{"compound": "5-layer stack of WSe2 in AbA CaC AcA BaB AbA stacking", "system": "anion positions in capital letters, lowest atomic plane first", "method": "HSE06-D3(BJ) on r²SCAN+rVV10 geometries", "remark": "not checked against measurements", "electrostatic potential offset between vacuum plateaus (top minus bottom) [mV]": 90.6, "2D sheet polarization normal to the plane (positive toward the top) [pC/m]": 0.802}
{"compound": "AbC AbC-stacked parallel PtSe₂-on-ZrS₂ heterobilayer", "system": "registry given bottom first, anions in caps, strained to a shared lattice constant a", "method": "rev-vdW-DF2", "remark": "not checked against measurements", "electrostatic potential offset between vacuum plateaus (top minus bottom) [mV]": 28.2, "interlayer shear frequency ωS in the rigid-layer model [cm⁻¹]": 20.6, "interlayer breathing mode of rigid layers [cm⁻¹]": 33.9}